At the DFT (PBEsol) level, the band of the O-H stretch of weakly hydrogen-bonded OH bonded to Si (the lower in wavenumber of 2 such; one mode per cell) at the reacting site after the step O-H* + HfCp2Me2 → O-Hf(C5H5)2Me* + CH4 on α-cristobalite SiO2(101) with 4.9 single silanols per nm² (1.6 nm² cell) (remark: such values missed their lab check in r2SCAN+rVV10; the product may have lower forms) shows a harmonic frequency of 3407 cm-1. At the r2SCAN+rVV10 level, the band of the symmetric Mo-C stretch of C bonded to two C and two Mo (mixed with the symmetric Mo-C stretch of CH bonded to two C and two Mo; skeletal bend at CH bonded to two C and two Mo; one mode per cell) at the reacting site after the step C5H5* → C5H4* + H* (earlier: Cp is adsorbed alone) on bare Mo(110) surface (1.1 nm² cell) (remark: such values missed their lab check in r2SCAN+rVV10; the product may have lower forms) shows a harmonic frequency of 402 cm-1 and a harmonic wavenumber after deuteration (H → D) of 394 cm-1.